Calculated properties

AgMnSe₂ (112̄0) [R3m], d_slab = 3.7 Å / LDA (remark: not the ground state) / net magnetic moment 0.94 μB per atom
MnPt₂Ni₉, (0001)-oriented film, t_film ≈ 12 Å, surface ∥ parent {111}_cubic, outermost Ni → Pd / HISS / net magnetic moment 0.90 μB per atom
CrSeI [Pmmn], 2D sheet, 1 monolayer / HSEsol / net magnetic moment 1.00 μB per atom
Pt₄Ni₅, (100)-oriented film, approximately 8 Å thick, {110} in cubic notation / HSE (remark: doubtful: the cells may be in different spin or electronic states, so their differences needn't come from the stated change) / net magnetic moment 0.76 μB per atom
VCu₂Ni [I4̄m2] / GGA-PBEsol (remark: doubtful: it relaxed to a cell whose proportions differ from the given one's by over 8%) / net magnetic moment 0.26 μB per atom
CrBr2 [P42/mnm], (001) surface, 5.6 Å film / r²SCAN / net magnetic moment 1.33 μB per atom
VRhSb (110) [F4̄3m], d_slab = 4.2 Å / GGA-PBEsol / net magnetic moment 0.34 μB per atom
HfVO₄ (100) [C2/m], d_slab = 12.1 Å / r²SCAN / net magnetic moment 0.17 μB per atom